{"compound": "Ag4HgRh2Si", "space_group": "R3m, No. 160", "method": "optB88-vdW", "density of states within about 0.2 eV of the Fermi level [states/eV per atom]": 0.528}
{"compound": "HfO6TiV", "space_group": "P3m1, No. 156", "method": "MACE-MPA-0 (machine-learned potential)", "shear modulus (Hill average) [GPa]": 76.32, "Young's modulus (Hill average) [GPa]": 207.4, "elastic constant C11 [GPa]": 353.5, "elastic constant C12 [GPa]": 173.5, "elastic constant C13 [GPa]": 206.4, "elastic constant C33 [GPa]": 320.4}
{"compound": "Ga2Th", "space_group": "P6/mmm, No. 191", "system": "biaxial ε_∥ = +1.5%, (0001) plane", "method": "GGA-PBEsol", "lowest optical phonon at the zone centre (negative if imaginary) [cm⁻¹]": 43.99}
{"compound": "indium monosulfide (InS)", "system": "2D form, +3.2% in-plane uniaxial strain perpendicular to the shortest lattice vector", "method": "GGA-PBEsol", "electron affinity [eV]": 4.63}
{"compound": "NbW", "space_group": "R-3m", "method": "GGA-PBEsol", "energy of formation [eV/atom]": 0.43}
{"compound": "CSiTa2", "space_group": "P4/mmm, No. 123", "method": "GGA-PBE", "elastic constant C13 [GPa]": 79.90, "elastic constant C33 [GPa]": 468.0, "elastic constant C44 [GPa]": 77.83, "Poisson's ratio (Hill average)": 0.268, "longitudinal speed of sound in a polycrystal [km/s]": 5.577, "transverse speed of sound in a polycrystal [km/s]": 3.140}
{"compound": "MoTi", "space_group": "Cmmm, No. 65", "method": "AM05", "volume [Å³/atom]": 15.5}
{"compound": "scandium aluminate (ScAlO3)", "system": "2D form", "method": "PBEsol+SOC", "mean electron mass [m_e]": 0.72}
{"compound": "Cd4Mg2S3Se3", "space_group": "P3m1, No. 156", "system": "external pressure of 2 GPa", "method": "GLLB-SC", "mean electron mass [m_e]": 0.20}
{"compound": "WTe2", "system": "sheet", "method": "PBE0@PBE", "electron affinity [eV]": 3.07}
{"compound": "AlB2-type TaB2", "space_group": "P6/mmm", "method": "GGA-PBE", "resistivity times mean free path, ρλ (in the basal plane) [10⁻¹⁶ Ω m²]": 5.938, "resistivity times mean free path, ρλ (along c) [10⁻¹⁶ Ω m²]": 5.600}
{"compound": "CrSi2V", "space_group": "P21, No. 4", "method": "GGA-PBEsol", "volume [Å³/atom]": 12.3}
{"compound": "titanium orthosilicate (TiSiO4)", "space_group": "P2, No. 3", "system": "biaxial ε_∥ = +3.6%, (001) plane", "method": "GGA-PBE", "calculated smallest direct gap [eV]": 3.615}
{"compound": "BiSbTe2", "space_group": "P3m1, No. 156", "system": "biaxial ε_∥ = -1.2%, (0001) plane", "method": "PBE+D3(BJ)", "strain normal to the (0001) plane [%]": 1.302}
{"compound": "Ga4HfO8", "space_group": "C2/m, No. 12", "method": "PBE0@PBE", "calculated band gap [eV]": 5.39}
{"compound": "Li2O6SbTa", "space_group": "R3, No. 146", "method": "DFT-LDA", "mean electron mass [m_e]": 0.71}